DFT results

ωB97X-D3(BJ) predicts that the product complex of the gas-phase ligand exchange V(N(CH3)2)4 + SiH2Cl2 → V(N(CH3)2)3Cl + SiH2ClN(CH3)2 (doublet state) has a r_V–N (bond cleaved in the reaction) of 4.19 angstrom, a Mayer bond index of the V-N bond that the reaction cleaves of 0.00, a r_Si–Cl (bond cleaved in the reaction) of 4.13 angstrom, a Mayer bond index of the Si-Cl bond that the reaction cleaves of 0.00, a d(V–Cl) for the bond formed by the reaction of 2.23 angstrom and a V-Cl Mayer bond order (bond formed by the reaction) of 0.94.